HSE06 ΔSCF on r2SCAN geometries gives an In atom (neighbours O at 2.10, 2.15, 2.21, 2.26 and 2.29 Å; H at 1.85 Å; nearest metal In at 3.07 Å; 1.85 Å from the defect) at interstitial H (charge -1; as H on metal; nearest metals In at 1.8 Å, In at 1.9 Å, In at 2.6 Å, Zn at 3.2 Å and In at 3.6 Å) in a-InGaZnO4 model prepared by cooling at 270 K/ps (remark: not checked against measurements; a learned potential made the glass; usually not the lowest form at this charge; without the cell's charged background, about 0.2 eV higher per unit of positive charge) an In 3d core-level binding energy shift relative to the In average in the defect-free film of 0.21 eV.